Crystal & Space group & Functional & Volume [Å³ per atom] \\
\hline
ZnSc$_2$In & Cmcm, No. 63 & r²SCAN+rVV10+SOC & 20.2 \\